We ran r2SCAN-D4/SMD//B3LYP-D4 with no outer waters and a literature proton hydration energy on the aqueous-phase conversion of [TiO(OH)3]⁻ to [TiO(OH)4]²⁻ that consumes H2O and liberates H⁺ (remark: the same calculation in ωB97M-V/SMD missed its lab check; the method's mean absolute error on like measurements is 4.0 log units) and found that its pKa at 25 °C is 19.3.